We ran r²SCAN+rVV10//rev-vdW-DF2 on the reaction Ru(acac)3* → Ru(CH3C(O)CHC(CH2)O)(acac)2* + H* on Ru(0001) precovered with 13.2 Al per nm² (1.59 nm² cell, acac: acetylacetonate) (remark: the same calculation in rev-vdW-DF2 missed its lab check on clean surfaces' barriers; the surface itself rearranges; the search may have missed a lower arrangement of the layer) and found that its ETS relative to the gas-phase reactant is -2.27 eV and its ΔEa,app (covered − clean), with gas-phase reference states is 1.48 eV.
When *SiF4 → *SiF3 + *F over Mo(110) is calculated with RPBE//rev-vdW-DF2 (remark: the saddle is mainly another motion than the bond's breaking), the ETS relative to the gas-phase reactant is 0.62 eV.
When N2H4* decomposition to 2 NH2* on the acetylacetonate-covered Rh(111) surface (1.9 ligands/nm²) (1.57 nm² cell, acac: acetylacetonate) is calculated with optB88-vdW//rev-vdW-DF2 (remark: the same calculation in rev-vdW-DF2 missed its lab check on clean surfaces' barriers; any barrier to entering the layer is left out), the ETS relative to the gas-phase reactant is -1.37 eV.